DFT results

We ran r²SCAN on chlorine interstitial (Cl_i) in a-In-Ga-Zn-O with In:Ga:Zn = 1:2:1 (site with chloride when q = -1, Cl–Ga and Cl–In bond lengths 2.28 and 2.57 Å respectively, n-type limit with EF at the CBM, vs. 1/2 Cl₂) (remark: a learned potential made the glass; not checked against measurements; one site in one model; includes a lasting rearrangement of the glass) and found that its ΔEf (charge -1) is -1.83 eV.

When F on O's site in amorphous In-Ga-Zn oxide (In:Ga:Zn = 2:2:1) (at an O site originally bonded to In at 2.05 Å, In at 2.07 Å, In at 2.14 Å, Fermi level at the conduction band minimum, against ½F2 and ½O2) is calculated with HISS (remark: a learned potential made the glass; not checked against measurements; one site in one model; includes a lasting rearrangement of the glass), the ΔEf (charge -1) is 0.47 eV.

When C2H5 adsorbed on Si/Ti-terminated Ti5Si3(0001) is calculated with r2SCAN+rVV10//rev-vdW-DF2 (remark: the same calculation in rev-vdW-DF2 missed its lab check; run without spin, with rev-vdW-DF2's change with spin added; the program warned about an electronic state), the E_form using CH₄ gas and H₂ gas as references is -0.18 eV.

When Co(CO)₃ on Si-terminated CoSi₂(111) with 2.7 Co atoms per nm² preadsorbed (supercell area of 1.12 nm²) is calculated with rev-vdW-DF2 (remark: this method missed its lab check on clean surfaces), the ΔE_form (ref. Co(s), CH₄(g), H₂O(g), H₂(g)) is 3.14 eV.

When acac adsorbed on Ni(111) (acac: acetylacetonate) is calculated with RPBE//rev-vdW-DF2 (remark: the same calculation in rev-vdW-DF2 missed its lab check), the formation energy E_f with respect to gaseous CH₄, H₂O and H₂ is 6.91 eV.

When N_O in amorphous In-Ga oxide (In:Ga = 3:1) (O site originally coordinated by Ga (1.85 Å) and three In (2.17, 2.31, 2.32 Å), EF at the CBM, referenced to ½N₂ and ½O₂) is calculated with DD-PBE0 (remark: a learned potential made the glass; not checked against measurements, and a related check on crystals missed; one site in one model), the ΔEf (charge -1) is 3.53 eV.

We ran RPBE//rev-vdW-DF2 on NH₂CH₂CH₂N on the Al/Ni-terminated (110) surface of NiAl (remark: the same calculation in rev-vdW-DF2 missed its lab check) and found that its formation energy E_f with respect to gaseous NH₃, CH₄ and H₂ is 2.79 eV.

When Ru(CO)₃ adsorbed on the Ru (10-11) facet is calculated with r2SCAN+rVV10//rev-vdW-DF2 (remark: the same calculation in rev-vdW-DF2 missed its lab check; a ligand is bound by another atom than usual), the ΔE_form (ref. Ru(s), CH₄(g), H₂O(g), H₂(g)) is 3.75 eV.

We ran r²SCAN on N on O's site in amorphous In-Ga-Zn oxide (In:Ga:Zn = 3:1:1) (at an O site originally bonded to In at 2.09 Å, In at 2.12 Å, In at 2.15 Å, Fermi level at the conduction band minimum, against ½N2 and ½O2) (remark: a learned potential made the glass; not checked against measurements, and a related check on crystals missed; a single hole may be bound too weakly; one site in one model) and found that its ΔEf (charge 0) is 4.53 eV.

We ran DD-PBE0 on fluorine incorporated in place of oxygen in the amorphous InGaZnO₄ network (for EF at the conduction band minimum and ½F₂ and ½O₂ reservoirs, at the oxygen site formerly bound to indium at 2.05, 2.06 and 2.12 Å) (remark: a learned potential made the glass; not checked against measurements; one site in one model) and found that its ΔEf (charge +1) is -0.33 eV.

We ran HISS on interstitial F in amorphous Ga2O3 (at a site where it rests at charge -1 as a fluoride ion, with F bonded to Ga at 1.97 Å, Ga at 2.26 Å, Ga at 2.32 Å, Fermi level at the conduction band minimum, against ½F2) (remark: a learned potential made the glass; not checked against measurements; one site in one model) and found that its ΔEf (charge -1) is -4.00 eV.

We ran RPBE//rev-vdW-DF2 on CH₂NC on the Ni/Si-terminated (111) surface of NiSi (remark: the same calculation in rev-vdW-DF2 missed its lab check) and found that its formation energy E_f with respect to gaseous CH₄, NH₃ and H₂ is 3.73 eV.

We ran HSE06 (relaxed in HSE06) on the F_O defect in a-In-Ga-Zn-O with a cation ratio of In:Ga:Zn = 3:2:1 (O site originally coordinated by Ga (2.00 Å) and three In (2.15, 2.17, 2.23 Å), EF at the CBM, referenced to ½F₂ and ½O₂) (remark: a learned potential made the glass; not checked against measurements; one site in one model) and found that its ΔEf (charge +1) is -1.15 eV.

When cyclo[CH(SiH)CHCHCHCH]* on Si-terminated Mo₃Si(110) is calculated with r2SCAN+rVV10//rev-vdW-DF2 (remark: the same calculation in rev-vdW-DF2 missed its lab check; some starts fell apart, so it may be short-lived), the formation energy E_f with respect to gaseous SiH₄, CH₄ and H₂ is 5.41 eV.

When the N_O defect in a-In-Ga-Zn-O with a cation ratio of In:Ga:Zn = 2:1:3 (O site originally coordinated by two Zn (1.85, 2.10 Å) and one In (2.15 Å), Fermi level at the CBM, referenced to ½N₂ and ½O₂) is calculated with DD-PBE0 (remark: a learned potential made the glass; not checked against measurements, and a related check on crystals missed; one site in one model), the ΔEf (charge +1) is 5.22 eV and the ΔEf (charge -1) is 3.53 eV.

We ran optB88-vdW//rev-vdW-DF2 on Ti(NH₂)Cl₃ on the N/Ti-terminated (100) surface of TiN (remark: the same calculation in rev-vdW-DF2 missed its lab check) and found that its ΔE_form (ref. Ti(s), HCl(g), NH₃(g), H₂(g)) is -8.41 eV.